First-principles data

CH3O adsorbed on Mo(110) precovered with 6.2 Br per nm², 1.12 nm² cell by rev-vdW-DF2 => nearest surface Mo distance from adsorbate O 2.13 Å, r(C–H) within the adsorbate 1.10 Å, r(C–O) within the adsorbate 1.44 Å